| crystal | space group | system | theory | result |
|---|---|---|---|---|
| Al$_{2}$PAs | No. 156 | ε$_{biax}$ = +2.4% in the (0001) plane | GFN1-xTB (tight binding) | energy relative to the unstrained cell 10.88 meV/atom; mean in-plane stress, positive in tension 3.218 GPa |
| MgZnO2 | P-6m2 | -2.25% biaxial strain in the (10-10) plane, other dimensions held | SevenNet-l3i5+D3(BJ) (machine-learned potential) | energy relative to the unstrained cell 10.97 meV/atom; mean in-plane stress, positive in tension -7.234 GPa |
| InAl5 | C2/m | +4.5% uniaxial strain along [001], other dimensions held | SevenNet-l3i5 (machine-learned potential) | energy relative to the unstrained cell 9.917 meV/atom; uniaxial stress, positive in tension 3.472 GPa |
| MoWSe$_{4}$ | No. 59 | +1% strain along the [010] axis, no transverse cell relaxation | GFN1-xTB (tight binding) | energy relative to the unstrained cell 0.428 meV/atom; uniaxial stress, positive in tension 0.698 GPa |
| ZnMg$_{6}$O$_{7}$ | No. 166 | ε$_{biax}$ = +1.2% in the (0001) plane | rigid-ion Morse (force field) | energy relative to the unstrained cell 2.897 meV/atom; mean in-plane stress, positive in tension 4.006 GPa |
| Ruddlesden-Popper ZrSr$_{2}$O$_{4}$ | - | uniaxial [110] strain of +1% | SevenNet-l3i5 (machine-learned potential) | energy relative to the unstrained cell 0.707 meV/atom; uniaxial stress, positive in tension 1.419 GPa |
| Sc4InN5 | I4/mmm | +2% uniaxial strain along [110] | GGA-PBEsol | energy relative to the unstrained cell 4.272 meV/atom; uniaxial stress, positive in tension 5.929 GPa |
| Bi$_{5}$Sb$_{3}$Se$_{12}$ | No. 6 | under +5.4% shear between [100] and [010] | GFN1-xTB (tight binding) | energy relative to the unstrained cell 8.434 meV/atom; shear stress 2.058 GPa |
| Fe2Co3PtNi2 | Pmmm | -1% biaxial strain in the (001) plane | CHGNet 0.3.0 (machine-learned potential) | energy relative to the unstrained cell 0.479 meV/atom; mean in-plane stress, positive in tension -0.706 GPa |
| AlGaN$_{2}$ | No. 166 | ε$_{biax}$ = +2% in the (0001) plane | GGA-PBEsol | energy relative to the unstrained cell 13.53 meV/atom; mean in-plane stress, positive in tension 11.88 GPa |
| alpha-molybdenum disilicide | - | ε$_{biax}$ = -0.75% in the (110) plane | MACE-MPA-0 (machine-learned potential) | energy relative to the unstrained cell 2.780 meV/atom; mean in-plane stress, positive in tension -4.436 GPa |
| Pb7GeO8 | Cm | +1% biaxial strain in the (001) plane | rev-vdW-DF2 | energy relative to the unstrained cell 0.844 meV/atom; mean in-plane stress, positive in tension 0.881 GPa |